First-principles data

Within PBEsol, Pb3Sb (Pmmm) is found to have a volume of 29.4 Å³/atom.
Pb<sub>4</sub>Sb<sub>2</sub>S<sub>5</sub>Te<sub>2</sub> (R-3m) (uniaxial strain ∥ [1-100]: -0.8%) was studied in rev-vdW-DF2 (remark: doubtful: the gap is so narrow that the bands may be inverted), where its mean electron mass equals 0.09 m_e.
SnGeSiS<sub>6</sub> (Cc) was studied in HSE06@PBE, where its theoretical band gap equals 2.80 eV.
LaYCo4Cd4As4 (Pm) was studied in PBE, where its density of states within about 0.4 eV of the Fermi level equals 0.683 states/eV per atom.
YSc3O6 (R3) was studied in r2SCAN, where its theoretical band gap equals 4.86 eV.
LaBiTi<sub>2</sub>O<sub>6</sub> (P4/mmm) (at 8 GPa) was studied in PET-OMat-S (machine-learned potential), where its volume equals 12.0 Å³/atom.
Within GFN1-xTB (tight binding), Ge2Si3 (C2/m) (+1.2% biaxial strain in the (001) plane) (remark: doubtful) is found to have a mean electron mass of 0.31 m_e.
Within PET-OMAD-S (machine-learned potential), Zr<sub>3</sub>Si<sub>3</sub>N<sub>8</sub> (R3) is found to have a lowest optical phonon at the zone centre (negative if imaginary) of 85.08 cm⁻¹.
Within PBE, CsCl-type CoSi (Pm-3m) is found to have a net moment of 0.31 μB/atom.
Within optB86b-vdW+U, MnHg<sub>2</sub>Te<sub>3</sub> (Cm) (+1.5% [010]/[001] shear strain) is found to have a largest spin moment on one atom of 4.415 μB.
A 2D sheet of NbSe<sub>2</sub> (+1% uniaxial strain along the shortest lattice vector) was studied in PBE, where its density of states within about 0.2 eV of the Fermi level equals 0.914 states/eV per atom, its energy relative to the unstrained cell equals 0.694 meV/atom and its uniaxial stress, positive in tension equals 0.730 N/m.
Within SevenNet-l3i5 (machine-learned potential), Ba<sub>2</sub>SrTi<sub>3</sub>O<sub>9</sub> (Amm2) is found to have a lowest optical phonon at the zone centre (negative if imaginary) of -44.56 cm⁻¹.